First-principles data

formula, symmetry, theory, "frequency of the lowest-lying optic mode at the Brillouin-zone centre (r²SCAN, imaginary taken as negative) [cm^-1]", highest optical phonon frequency at the Gamma point calculated with r2SCAN without LO/TO splitting [cm^-1], lowest phonon frequency at cell-doubling wave vectors from r2SCAN (negative values denote imaginary modes) [cm^-1], "frequency of the most unstable phonon mode from r2SCAN (negative, or 0 if all modes are stable) [cm^-1]", ω_max (r2SCAN) [cm^-1], "avg. phonon freq. (DFT, r2SCAN) [cm^-1]"
Cu3Sn, "P6_3/mmc, hexagonal", "r²SCAN, harmonic", 87, 221, 44, 0, 221, 133